DFT results

single Ru adatom on Ru(0001) with 25% of the surface-layer atoms replaced by In
functional: PBEsol
remark: the added element's arrangement is assumed
minimum adatom–Ru distance at the TS of the lowest-barrier hop: 2.19 Å
height above the topmost atom of the clean surface at the saddle point of the lowest-barrier hop: 1.29 Å
Bader charge at the saddle point of the lowest-barrier hop: -0.13 e
Hirshfeld spin moment (absolute value) of the diffusing adatom at the top of the lowest hopping barrier: 0.00 Bohr magnetons